DFT results

## amorphous phase of In-Ga-Zn-O with 5:1:6 cation stoichiometry, hydroxyl's H at interstitial H (charge +1)
r2SCAN results
remark: such values missed their lab check, which had only other elements; a learned potential made the glass; some sites aren't minima in HSE06; some sites include a lasting rearrangement of the glass
size of the quadrupole coupling C_Q of ²H (mean over the 8 sites where its O is bonded to 1 In and 2 Zn): 0.230 MHz

## indium gallium oxide (amorphous, 3 In per 1 Ga), hydroxyl's H at interstitial H (charge -1; with two electrons trapped on metals)
HSE06 on r2SCAN geometries results
remark: such values missed their lab check, which had only other elements; a learned potential made the glass; most sites may ionize in a larger cell; some sites aren't minima in HSE06; some sites include a lasting rearrangement of the glass; most sites are probably less stable than at charge +1
size of the quadrupole coupling C_Q of ²H (mean over 32 sites): 0.232 MHz
size of the quadrupole coupling C_Q of ²H (lowest of 32 sites): 0.096 MHz
size of the quadrupole coupling C_Q of ²H (highest of 32 sites): 0.302 MHz
scatter (1σ) of the size of the quadrupole coupling C_Q of ²H (over 32 sites): 0.054 MHz
size of the quadrupole coupling C_Q of ²H (mean over the 13 sites where its O is bonded to 2 In): 0.247 MHz
size of the quadrupole coupling C_Q of ²H (mean over the 5 sites where its O is bonded to 2 In and 1 Ga): 0.249 MHz